Computed values

[Ce(C2H4NO2)3(H2O)3](aq), tricapped trigonal prismatic, doublet, ligand bound by 3 amine N and 3 carboxyl O; ligand, in any protonation state: glycinate by B3LYP-D4/C-PCM with no outer waters → bond distance from cerium to the nearest carboxyl oxygen of the ligand 2.463 Å, greatest interatomic distance between cerium and a carboxyl oxygen bonded to it 2.546 Å, minimum Ce–N_amine distance 2.677 Å, longest cerium–amine N bond length 2.683 Å, shortest Ce–O_w bond distance 2.648 Å, Ce–H2O bond length (max) 2.706 Å